Simulation summary

When a neutral Zr vacancy in Li2ZrN2 (P-3m1) (45-atom cell) is calculated with DFT-PBE, the mean outward shift of the defect site's first shell of neighbours is 0.167 Å and the largest shift of a host atom is 0.278 Å.
When the (11-20) surface of CdZn4S4Te (R3m) (4.0 Å film) is calculated with DFT-PBE, the mean distance to the nearest neighbour is 2.324 Å, the distance between the film's outermost nuclei is 3.000 Å and the shortest distance between two atoms is 2.264 Å.
When a (11-20) slab of Pt3Ti3Ge2Si (P3m1, trigonal) (d_slab = 4.2 Å) is calculated with DFT-PBE, the surface energy is 1.78 J/m².
We ran SevenNet-0+D3(BJ) (machine-learned potential) on a (001) slab of MgSiO3 (C2/m, monoclinic) (d_slab = 16.7 Å) and found that its surface energy is 1.76 J/m².
We ran r2SCAN+SOC on the (001) surface of rock-salt TlBr (Fm-3m) (6.8 Å film) and found that its electron affinity is 2.61 eV.
When the (100) surface of La2Cu2Cd (Cmmm) (8.7 Å film) is calculated with SevenNet-l3i5 (machine-learned potential), the surface energy is 0.62 J/m².
We ran r2SCAN+D3(BJ)-ATM on neutral V_N (next to 6 Ti) in Ti4ZrHfN6 (P-1, triclinic) (24-atom supercell) and found that its density of states within about 0.4 eV of the Fermi level is 0.394 states/eV per atom.
We ran PET-OMat-S (machine-learned potential) on CdGeN2 (P3m1, trigonal) and found that its elastic constant C44 is 38.39 GPa.
When TiHfAlCuO6 (R3, rhombohedral) is calculated with DFT (LDA), the volume is 9.9 Å³ per atom.
We ran DFT-PBEsol on MgCN2 (C2/m, monoclinic) and found that its mean electronic relative permittivity is 3.380 and its long-wavelength refractive index (mean over directions) is 1.839.
We ran DFT (LDA) on the (010) surface of Cu2SnS3 (Cc) (11.3 Å film) and found that its electron affinity is 4.98 eV.
When the (100) surface of TiVGe2Si2 (C2) (6.3 Å film) is calculated with DFT (LDA), the calculated band gap is 0.00 eV.
We ran DFT-PBEsol on neutral V_Ti (site 1 of 3) in Ti3CN2 (P-3m1, trigonal) (48-atom supercell) and found that its density of states within about 0.4 eV of the Fermi level is 0.296 states/eV per atom.
When the (100) surface of Ge6Si (C2/m) (16.3 Å film, hydrogen-capped) is calculated with DFT (LDA), the electron affinity is 3.69 eV.
We ran PW91 on Zn substituting for Si in A15 V3Si (Pm-3n) (25% Zn) (remark: doubtful) and found that its density of states within about 0.4 eV of the Fermi level is 1.267 states/eV per atom.
We ran DFT (LDA) on neutral V_O (site 3 of 4) in a sheet of W4S3O5 (36-atom supercell) (remark: doubtful) and found that its ionization potential is 5.40 eV.
We ran DFT-PBEsol on a (11-20) slab of InScN2 (P3m1, trigonal) (d_slab = 3.5 Å) and found that its ionization potential is 4.54 eV.
When I_Te (site 2 of 6) in InSb3Te6 (R3m, rhombohedral) (1 out of 24) is calculated with PET-OMAD-S (machine-learned potential) (remark: doubtful: it includes the strain energy of another functional's geometry), the substitution energy is -0.22 eV.
When the (100) surface of NdMn2Si2 (I4/mmm) (3.9 Å film) is calculated with DFT-PBEsol, the surface energy is 2.03 J/m².
When neutral V_Al (next to 8 Al and 4 Co) in Al5Co (P2/m, monoclinic) (in the aluminum-rich limit, using a cell of 36 atoms) is calculated with DFT-PBEsol, the formation energy is 0.73 eV.
When a (100) slab of MnP-type WP (Pnma, orthorhombic) (d_slab = 8.5 Å) is calculated with DFT-PBE, the density of states within about 0.2 eV of the Fermi level is 0.563 states/eV per atom.
When P_Se (site 2 of 3) in Ga2Tl2SSe3 (P3m1, trigonal) (16.7% P doping) is calculated with vdW-DF-C09 (remark: doubtful), the net spin moment of the cell is 0.224 μB and the largest spin moment on one atom is 0.099 μB.
When a (010) slab of VTaO5 (P21/m, monoclinic) (d_slab = 7.4 Å) is calculated with DFT-PBEsol, the electron affinity is 4.98 eV.
We ran PET-OMAD-S+D3(BJ) (machine-learned potential) on AlInSb2 (R3m, rhombohedral) and found that its formation energy is 0.00 eV per atom.